DFT results

HSE06 gives trigonal Al2InSb4Sc [P3m1, #156] (2/2 SL) a calculated band gap of 0.00 eV.
r2SCAN predicts that V4MnCrAl2 [P-4m2] (1 + 1 superlattice) has a formation energy per atom of -0.10 eV per atom.
v2-sregTM gives a sheet of PbZnSeTe (remark: doubtful) an IP of 5.76 eV.
PET-OMat-S (machine-learned potential) predicts that orthorhombic AuLaNi2Y [Pmma, #51] (2/2 SL) has a G_Hill of 25.42 GPa, an isotropic Young's modulus in the Voigt–Reuss–Hill (VRH) scheme of 68.87 GPa, a Poisson's ratio (Voigt–Reuss–Hill average) of 0.355, a speed of sound (longitudinal, polycrystalline) of 3.589 km s⁻¹, a transverse sound velocity vt of the polycrystalline aggregate of 1.703 km s⁻¹ and a Debye temperature (elastic) of 208.2 K.
HSE03 gives wurtzite GaP [P63mc] a harmonic average of the effective mass of holes over crystal directions of 0.281 m_0. As measured, GaP (sphalerite, F-43m) has a hole mass of 0.67 m_e.
PBEsol gives cubic GaNiV6 [Pm-3, #200] (1/1 SL) a DOS within ~0.4 eV of EF of 1.336 states/eV per atom, a spin polarization near EF of 4.11 % and a maximum site-projected spin moment of 0.173 μB.
PBEsol predicts that orthorhombic ordered SnMo0.5W0.5O4 [Pmm2, #25] (2/2 SL) has an atomic volume of 12.0 Å3/atom.
LDA predicts that tetragonal CoIrMo2 [P4/mmm, #123] (remark: doubtful: it includes the strain energy of another functional's geometry) has a formation energy per atom of -0.15 eV per atom.
PBEsol gives orthorhombic Co2InNd [Pmma, #51] an atomic volume of 17.7 Å3/atom.
r²SCAN+D3(BJ) predicts that monoclinic NbSSe [C2/m, #12] has a density of 5.472 g cm⁻³, a mean nearest-neighbor separation of 2.508 Å, a unit-cell edge length a of 24.94 Å, a unit-cell parameter b of 3.429 Å, a unit cell dimension c of 5.933 Å and a conventional-cell β of 102.6 °.
r2SCAN gives tetragonal AuCuFePt [I-4m2, #119] a magnetization M of 0.94 μB/atom.
vdW-DF-cx gives tetragonal Ir2Ni3 [I4/mmm, #139] a DOS within ~0.4 eV of EF of 1.569 states/eV per atom.